Calculated properties

* Ga12Te3Se3S4 (space group P2/m): vdW-DF2 (remark: doubtful: it includes the strain energy of another functional's geometry) mixing energy relative to Ga6Se3S2 and Ga6Te3S2 in the R-3m structure 6.533 meV per atom